B2GP-PLYP-D3(BJ)//ωB97X-D3(BJ) run on gas-phase dissociative electron attachment e⁻ + SnMe3(NHMe) → SnMe2(NHMe)⁻ + CH3 (remark: not checked against measurements) finished: thermochemical threshold energy at 0 K = 1.15 eV
PBEsol on rescaled r2SCAN geometries run on cubic molybdenum (Mo) (Im-3m), free-standing (111) nanofilm (thickness 0.73 nm), 8 layers of atoms, upper face decorated with ordered fluorine adatoms (5.8 nm⁻²), J ∥ [10-1], T = 300 K (remark: not checked against measurements) finished: ballistic conductance per width = 5.55 G₀/nm, ballistic conductance per cross-sectional area = 0.595 ×10¹⁵ S/m², ratio to the bulk's ballistic conductance per area = 0.482, ratio to the bulk's conductivity (at the same constant relaxation time) = 0.136, ratio to the clean film's ballistic conductance (along the same crystal direction) = 0.781
PBE0-D3(BJ)//ωB97X-D3(BJ) run on gaseous LaO, name: lanthanum monoxide (remark: not checked against measurements; the ion may have a lower form) finished: adiabatic electron affinity = 0.89 eV, anion vertical detachment energy = 0.99 eV
r2SCAN+rVV10//rev-vdW-DF2 run on reaction Ni(CH3N(CH3)CH2C(CH3)O)(dmap)* → Ni(dmap)* + CH3N(CH3)CH2C(CH3)O* on Si-terminated NiSi2(111), dmap: 1-dimethylamino-2-propoxide (remark: this method puts whole depositions too far uphill) finished: reaction energy (each species adsorbed separately) = -1.32 eV
r2SCAN+rVV10 run on Al2SiO5 (amorphous), reaction Al-O + H2O → Al-OH + H-O of one molecule with one Al-O bond, adsorbate-free starting structure, one typical 1.8 Å bond, first shell of the target Al: 4 O, of the leaving O: 3 Al at 123° and 127° to the bond (remark: a learned potential made the glass) finished: Bader charge of the attacked Al = 2.50 e, Bader charge of the leaving O = -1.66 e
r2SCAN run on hexagonal silicon nitride (Si3N4) (P6_3/m), β-Si3N4 prototype, stretched along [2-1-13] with all other strains free to relax finished: volume change (at 1% tensile strain) = 0.4 %, volume change (at 2.5% tensile strain) = 1.0 %, volume change (at 5% tensile strain) = 2.0 %, volume change (at 7.5% tensile strain) = 3.0 %, volume change (at 10% tensile strain) = 3.9 %, volume change (at 12.5% tensile strain) = 4.6 %
PBE0-D3(BJ)/SMD//B3LYP-D4 with no outer waters run on aqueous conversion of [TiO(C4H2O4)(H2O)3] (distorted octahedral, singlet, ligand bound by 2 carboxyl O) to [TiO(C4H2O4)(H2O)2] (square pyramidal, singlet, ligand bound by 2 carboxyl O), balanced by liquid water; ligand, in any protonation state: maleate (remark: not checked against measurements) finished: standard Gibbs energy change at 25 °C = 3.4 kJ/mol
ωB97M-V//r2SCAN+rVV10 run on octafluorocyclobutane adsorbed on bare rutile SnO2(110), associative (non-dissociative) adsorption at 0.78 nm⁻² (remark: not checked against measurements; depends on the slab's thickness) finished: adsorption energy (negative if bound) = -0.73 eV
transition-state theory on optB88-vdW//r2SCAN+rVV10 run on bare Pt(111), HfCl4 adsorbed on a full inhibitor layer of butanethiol (bound by BuSH → C4H9S* + ½ H2; 5.4 per nm²), 1.67 nm² cell, gas at 10 Pa (remark: not checked against measurements; with estimated vibrations) finished: log10 of the equilibrium fractional coverage by the intact molecule, ignoring reactions (250 °C) = -8.6
r2SCAN run on substitutional Zn on Ni sites at the (110) twin boundary of MnP-type NiSi, one Ni atom replaced by solute per 0.68 nm² of GB, 2.9 Å from the boundary plane (remark: not checked against measurements) finished: segregation energy from a substitutional site in bulk NiSi (negative if bound) = -0.15 eV
a collision-limit estimate on PBE0-D3(BJ) run on the gas-phase reaction Pt(PMe3)4 → Pt(PMe3)3 + PMe3 (remark: not checked against measurements) finished: log10 of an upper bound on the high-pressure rate constant in s⁻¹ (200 °C) = 8.2, log10 of an upper bound on the high-pressure rate constant in s⁻¹ (300 °C) = 10.4, log10 of an upper bound on the high-pressure rate constant in s⁻¹ (400 °C) = 11.9
HSE06 run on hydrogen interstitial near the interface of nitrided SiO2 on polar 4H-SiC surfaces, 1.0 Å into the 4H-SiC from interface 1, the Si face, (0001), of 4H-SiC against nitrided SiO2, bonded to 1 C + 1 Si at charge +1, bonded to 2 Si at charge -1, Fermi level at the VBM of 4H-SiC, against H2 molecules (remark: one site in one model; its depth differs with its charge; not checked against measurements) finished: formation energy (charge -1) = 4.08 eV
r2SCAN run on amorphous In-Ga-Zn-O (In:Ga:Zn = 1:2:1), O atom (bonded to 4 In; 2.88 Å from the defect) at an O vacancy (charge +2; the missing O was bonded to 2 In and 1 Ga; nearest metals In at 2.4 Å, Ga at 2.6 Å, Ga at 2.8 Å, In at 3.0 Å and Ga at 3.2 Å) (remark: such values missed their lab check; a learned potential made the glass) finished: quadrupole coupling C_Q of ¹⁷O = -2.60 MHz, field-gradient asymmetry η = 0.82
r2SCAN+rVV10//rev-vdW-DF2 run on reaction SiCl4* → SiCl3* + Cl* on Ru/Si-terminated CsCl-type RuSi(110) (remark: the same calculation in rev-vdW-DF2 missed its lab check; DFT didn't follow the whole path) finished: activation barrier from the adsorbed reactant = 0.72 eV, energy of the transition state relative to the gas-phase reactant = 0.19 eV
RPBE//rev-vdW-DF2 run on CH3C/Cu(111), 0.9 nm² surface supercell (remark: at best metastable in rev-vdW-DF2) finished: mean formation energy per adsorbate (10.0 per nm², against CH4(g) and H2(g)) = 4.18 eV, mean formation energy per adsorbate (11.1 per nm², against CH4(g) and H2(g)) = 4.52 eV
transition-state theory on rev-vdW-DF2//r2SCAN+rVV10 run on α-cristobalite SiO2(101) with 4.9 single silanols per nm², reaction O-SiMe3* + N2O → O-SiMe2(OMe)* + N2 (oxidant's insertion; following O-H* + SiMe3(NMe2) → O-SiMe3* + HNMe2; the grafted Si is bonded to one O of the surface), 1.63 nm² cell (remark: not checked against measurements) finished: log10 of the rate constant of crossing the barrier in s⁻¹ (from the adsorbed state, 300 °C) = -9.5, log10 of the rate constant of crossing the barrier in s⁻¹ (from the adsorbed state, 400 °C) = -6.3
rev-vdW-DF2 run on surface reaction cyclo[CCCHCHCH]* → CCHCHCHC* on an Al3Ti(110) surface terminated by Al (remark: not checked against measurements) finished: reaction energy (each species adsorbed separately) = 0.36 eV
r2SCAN+rVV10 run on nitrogen-deficient layered hexagonal Al0.67Sc0.33N (no buckling allowed) with Zn at a cation fraction of 18.8% compensated by vacancies at 6.25% of the nitrogen positions, cell and ions relaxed to zero stress, single Al23Sc16Zn9N45 SQS cell finished: mean Bader charge of Al = 2.50 e, mean Bader charge of Sc = 1.88 e, mean Bader charge of Zn = 1.05 e, mean Bader charge of N = -2.15 e
transition-state theory with Eckart tunneling on PW6B95-D3(BJ)//ωB97X-D3(BJ) run on the gas-phase reaction HN(CH3)2 + Si(CH3)(OSiH3)3 → CH4 + Si(OSiH3)3(N(CH3)2), second reactant: a molecular model of a methyl; surface modeled: a low-k organosilicate (remark: not checked against measurements) finished: log10 of the rate constant in cm³ molecule⁻¹ s⁻¹ (100 °C, high-pressure limit) = -39.4, log10 of the rate constant in cm³ molecule⁻¹ s⁻¹ (200 °C, high-pressure limit) = -34.2, log10 of the rate constant in cm³ molecule⁻¹ s⁻¹ (300 °C, high-pressure limit) = -30.7, log10 of the rate constant in cm³ molecule⁻¹ s⁻¹ (400 °C, high-pressure limit) = -28.2
LDA run on Ruddlesden-Popper Sr4Ti3O10 with 1 La for Sr and 1 Al for Ti in 2 formula units, lowest arrangement found, stress-free, space group C2, the ideal Ruddlesden-Popper cell's axes a ≤ b (remark: not checked against measurements; includes local shifts around the defects) finished: mean polar displacement of Ti along a = 0.000 Å, mean polar displacement of Ti along b = 0.000 Å, mean polar displacement of Ti along c = 0.005 Å
PBEsol run on rutile TiO2 with 1 Ti replaced by Ga and 1 by Ta in a supercell of 8 formula units, lowest-energy configuration found, relaxed to zero stress, space group Cm, parent rutile axes with a ≤ b (remark: not checked against measurements) finished: lattice constant a = 4.613 Å, lattice constant b = 4.613 Å, lattice constant c = 2.962 Å, volume per formula unit = 31.52 Å³, largest deviation of a cell angle from 90° = 0.1 degrees
B2GP-PLYP-D3(BJ)//ωB97X-D3(BJ) run on the gas-phase dissociative electron attachment e⁻ + GeCl2(PH3) → GeCl(PH3)⁻ (as loosely held pieces) + Cl (remark: not checked against measurements; a ground state's spin is unsure) finished: thermochemical threshold energy at 0 K = 3.07 eV
rev-vdW-DF2 run on NH* dissociation to H* and N* on the Al/Ir-terminated IrAl(110) surface (remark: not checked against measurements) finished: reaction energy (each species adsorbed separately) = 0.40 eV
r2SCAN run on amorphous InGaZnO4 of low density (4.75 g/cm³), In atom (bonded to 4 O; 3.32 Å from the defect) at interstitial H (charge -1; as a hydroxyl; nearest metals In at 2.5 Å, Zn at 2.6 Å, In at 2.8 Å, Zn at 2.8 Å and Zn at 2.8 Å) (remark: such values missed their lab check, which had only other elements; a learned potential made the glass; metals trap two of the electrons, and in HSE06 such forms are almost never as stable as charge +1; includes a lasting rearrangement of the glass) finished: quadrupole coupling C_Q of ¹¹⁵In = 381 MHz, field-gradient asymmetry η = 0.20
r2SCAN run on amorphous In-Ga-Zn-O (In:Ga:Zn = 3:1:2), In atom (bonded to 6 O; 3.49 Å from the defect) at interstitial H (charge +1; as a hydroxyl; nearest metals Zn at 2.5 Å, In at 2.5 Å, Zn at 2.7 Å, In at 2.8 Å and Ga at 3.5 Å) (remark: such values missed their lab check, which had only other elements; a learned potential made the glass; includes a lasting rearrangement of the glass; the sign means little, as η is near 1) finished: quadrupole coupling C_Q of ¹¹⁵In = -203 MHz, field-gradient asymmetry η = 0.97
BEEF-vdW on rescaled rev-vdW-DF2 geometries run on atomic Cl on the stepped Ir(211) surface, chlorine coverage of 1.4 nm⁻², most stable position (remark: the same calculation in rev-vdW-DF2 missed its lab check on pure metals) finished: adsorption energy (Cl taken from gaseous HCl minus ½ H2, negative if exothermic) = -1.47 eV
PBEsol run on single W adatom at a square-microfacet (A-type) step on the Al(111) surface (remark: the adatom is metastable, as it's lower once it enters or rearranges the surface) finished: energy at the step's foot relative to the terrace = -1.896 eV
RPBE on rescaled rev-vdW-DF2 geometries run on single Zn-for-Pd substitution in the uppermost atomic plane of Pd(100) (remark: the same calculation in rev-vdW-DF2 missed its lab check on pure metals) finished: substitution energy (Zn taken from solid Zn, Pd returned to solid Pd) = -1.32 eV, segregation energy (from the like site 3.9 Å deep, negative if this site is favored) = 0.15 eV
r2SCAN+rVV10 run on coincidence interface of NiAl(110) with O-terminated α-quartz SiO2(0001), 15:8 surface unit cells, twist angle 30°, in-plane strain in SiO2 of 2.9% and 0.8% (remark: the same calculation in r2SCAN missed its lab check; an idealized interface; a lower structure may exist; the partner has distorted; the bare oxygen-rich face may have a lower form) finished: work of adhesion = 5.32 J/m², work of separation (each face keeping its interfacial atoms) = 6.00 J/m²
r2SCAN+rVV10 run on otherwise H-covered Si(001)-2×1, reaction SiHCl3(g) → SiCl3* + H* (dissociative adsorption) at neighbouring atoms of two dimers in one row (bare Si and bare Si), 2.36 nm² cell (remark: this method missed its lab check on barriers) finished: activation barrier (from the adsorbed state) = 0.13 eV, transition-state energy (relative to the separated reactants) = -0.23 eV, reverse barrier = 2.42 eV, overall barrier (largest rise from any state to a later one) = 0.13 eV
RPBE//rev-vdW-DF2 run on the reaction Ta((CH3)3CN)(N(CH3)2)3* → Ta((CH3)3CN)(N(CH3)2)2* + N(CH3)2* on Si-terminated TaSi2(10-12) (remark: this method puts whole depositions too far uphill) finished: reaction energy (each species adsorbed separately) = -1.04 eV
r2SCAN+rVV10//rev-vdW-DF2 run on CCHCHCHCHCO* fragmentation step giving CHCHCHCHC* + CO* on an Rh(111) slab (remark: not checked against measurements; the slab's lower magnetic state isn't used) finished: reaction energy (each species adsorbed separately) = -0.71 eV